Compound	Space group	System	Method	Remark	Result
Zr2ON2	C2/m	Zr-site Sc	r2SCAN, against HSE06's band edges	-	donor level below the CBM 2.10 eV; trap depth of the deepest defect level, relative to the nearest band edge 0.79 eV; acceptor transition level of the dopant relative to the valence-band maximum 0.79 eV
ordered Cd0.5Zn0.5SiP2	I-4	Cd-site Na	r2SCAN, against HSE06's band edges	-	donor level below the CBM 1.64 eV; acceptor ionisation energy (EA − EV) 0.49 eV; trap depth of the deepest defect level, relative to the nearest band edge 0.49 eV
Zn2GaO2N	Cmc2_1	interstitial F atom	r2SCAN, against HSE06's band edges	-	donor level below the CBM 1.46 eV; acceptor ionisation energy (EA − EV) 1.18 eV; trap depth of the deepest defect level, relative to the nearest band edge 1.18 eV
ordered Mg0.8Cd0.2Se	P3m1	Cd-site Tl	r2SCAN+rVV10, against HSE06's band edges	-	donor level below the CBM 1.10 eV; acceptor ionisation energy (EA − EV) 1.61 eV; trap depth of the deepest defect level, relative to the nearest band edge 1.10 eV; defect-related photoluminescence (PL) peak energy 1.07 eV; classical capture barrier 0.64 eV
Cu2GaAlS4	I-4	interstitial Na	r2SCAN, against HSE06's band edges	-	donor level below the CBM 0.61 eV; acceptor ionisation energy (EA − EV) 2.01 eV; trap depth of the deepest defect level, relative to the nearest band edge 0.61 eV
In2SnO5	Pnma	interstitial Ag atom	a hydrogen-like model (on r2SCAN's band mass)	a hydrogen-like estimate	donor level below the CBM 0.01 eV
rhombohedral LaAlO3	-	interstitial Cu atom	r2SCAN, against HSE06's band edges	-	donor level below the CBM 0.16 eV; trap depth of the deepest defect level, relative to the nearest band edge 2.34 eV
ordered ZnSe0.75S0.25	R3m	interstitial C atom	r2SCAN, against HSE06's band edges	-	donor level below the CBM 1.60 eV; acceptor ionisation energy (EA − EV) 1.96 eV; trap depth of the deepest defect level, relative to the nearest band edge 0.88 eV
Cd5SeS4	R3m	Ge on S's site	r2SCAN+rVV10, against HSE06's band edges	-	donor level below the CBM 1.00 eV; acceptor ionisation energy (EA − EV) 1.26 eV; trap depth of the deepest defect level, relative to the nearest band edge 0.72 eV
La3Cu3Bi4	I-43d	interstitial Fe atom	r2SCAN+rVV10, against HSE06's band edges	-	donor level below the CBM 0.28 eV; acceptor ionisation energy (EA − EV) 0.53 eV; trap depth of the deepest defect level, relative to the nearest band edge 0.25 eV
Ag3Ge5P6	I-43m	interstitial Cu atom	a hydrogen-like model (on r2SCAN's band mass)	a hydrogen-like estimate	donor level below the CBM 0.01 eV; trap depth of the deepest defect level, relative to the nearest band edge 0.01 eV
Ca3In2O6	Pmc2_1	In-site vanadium	r2SCAN, against HSE06's band edges	-	donor level below the CBM 0.99 eV; trap depth of the deepest defect level, relative to the nearest band edge 1.77 eV
ZnMoO4	P-1	Zn self-interstitial	r2SCAN, against HSE06's band edges	-	donor level below the CBM 1.36 eV; acceptor ionisation energy (EA − EV) 4.69 eV; trap depth of the deepest defect level, relative to the nearest band edge 1.36 eV
Lu2O2(O2)	C2/m	interstitial H atom	r2SCAN, against HSE06's band edges	-	donor level below the CBM 3.77 eV; trap depth of the deepest defect level, relative to the nearest band edge 2.16 eV; acceptor ionisation energy (EA − EV) 2.16 eV; formation energy of interstitial H⁺ with the Fermi level at the valence band maximum (H2 gas reference) -1.04 eV
Mg2SeS	P-4m2	interstitial Na	a hydrogen-like model (on r2SCAN's band mass)	a hydrogen-like estimate	donor level below the CBM 0.09 eV; trap depth of the deepest defect level, relative to the nearest band edge 0.09 eV
La4Bi2O9	P1	interstitial S	r2SCAN, against HSE06's band edges	-	donor level below the CBM 2.07 eV
Cd5ZnO6	C2/m	interstitial Ag atom	a hydrogen-like model (on r2SCAN's band mass)	a hydrogen-like estimate	donor level below the CBM 0.00 eV; trap depth of the deepest defect level, relative to the nearest band edge 0.00 eV
Cd2ZnS3	Imm2	Cd-site Li	r2SCAN, against HSE06's band edges	-	donor level below the CBM 2.09 eV; acceptor ionisation energy (EA − EV) 0.27 eV; trap depth of the deepest defect level, relative to the nearest band edge 0.27 eV
G-type La2Si2O7	-	interstitial Cl atom	r2SCAN, against HSE06's band edges	-	donor level below the CBM 5.20 eV; trap depth of the deepest defect level, relative to the nearest band edge 1.85 eV; acceptor ionisation energy (EA − EV) 1.85 eV
ZnCN2	I-42d	interstitial H atom	r2SCAN, against HSE06's band edges	-	donor level below the CBM 2.27 eV; trap depth of the deepest defect level, relative to the nearest band edge 2.27 eV; acceptor ionisation energy (EA − EV) 2.62 eV; formation energy of interstitial H⁺ with the Fermi level at the valence band maximum -0.72 eV
InAsS4	I-4	In-site Ru	r2SCAN+rVV10, against HSE06's band edges	-	donor level below the CBM 1.68 eV; acceptor ionisation energy (EA − EV) 1.91 eV; trap depth of the deepest defect level, relative to the nearest band edge 1.25 eV
Cu2ZnGeTeS3	Cm	Cu-site Zr	r2SCAN, against HSE06's band edges	-	donor level below the CBM 0.55 eV; acceptor ionisation energy (EA − EV) 0.58 eV; trap depth of the deepest defect level, relative to the nearest band edge 0.55 eV; defect-related photoluminescence (PL) peak energy 0.14 eV; classical capture barrier 0.01 eV
wurtzite CdTe	-	Te-site Sn	r2SCAN+rVV10, against HSE06's band edges	-	donor level below the CBM 1.15 eV; acceptor ionisation energy (EA − EV) 0.93 eV; trap depth of the deepest defect level, relative to the nearest band edge 0.69 eV
In7Te10	R32	interstitial I atom	r2SCAN+rVV10, against HSE06's band edges	-	donor level below the CBM 0.72 eV; acceptor ionisation energy (EA − EV) 1.00 eV; trap depth of the deepest defect level, relative to the nearest band edge 0.72 eV
MgIn2N2	R-3m	interstitial F atom	a hydrogen-like model (on r2SCAN's band mass)	a hydrogen-like estimate	donor level below the CBM 0.00 eV; trap depth of the deepest defect level, relative to the nearest band edge 0.00 eV
zircon ScVO4	-	Sc-site Sr	r2SCAN, against HSE06's band edges	-	donor level below the CBM 3.54 eV; acceptor ionisation energy (EA − EV) 0.62 eV; trap depth of the deepest defect level, relative to the nearest band edge 0.62 eV; defect-related photoluminescence (PL) peak energy 2.54 eV; classical capture barrier 1.48 eV
orthorhombic SiSe2	-	Se-site F	r2SCAN+rVV10, against HSE06's band edges	-	donor level below the CBM 1.64 eV; acceptor ionisation energy (EA − EV) 1.80 eV; trap depth of the deepest defect level, relative to the nearest band edge 0.98 eV
MgHgSi2P4	I-4	interstitial Au	r2SCAN, against HSE06's band edges	-	donor level below the CBM 0.18 eV; acceptor ionisation energy (EA − EV) 2.02 eV; trap depth of the deepest defect level, relative to the nearest band edge 0.18 eV
PbZrO3	Pbam	Zr-site Bi	r2SCAN, against HSE06's band edges	-	donor level below the CBM 2.44 eV; acceptor ionisation energy (EA − EV) 1.42 eV; trap depth of the deepest defect level, relative to the nearest band edge 1.42 eV
ordered MgSn0.5Ge0.5P2	I-4	Ge-site Mn	r2SCAN, against HSE06's band edges	-	donor level below the CBM 1.75 eV; acceptor ionisation energy (EA − EV) 0.87 eV; trap depth of the deepest defect level, relative to the nearest band edge 0.87 eV
Si19Te8	R3c	Si-site Ga	r2SCAN, against HSE06's band edges	-	donor level below the CBM 1.06 eV; acceptor ionisation energy (EA − EV) 0.35 eV; trap depth of the deepest defect level, relative to the nearest band edge 0.35 eV
8H-SiC	-	Si-site Cu	r2SCAN, against HSE06's band edges	-	donor level below the CBM 2.15 eV; acceptor ionisation energy (EA − EV) 1.51 eV; trap depth of the deepest defect level, relative to the nearest band edge 1.15 eV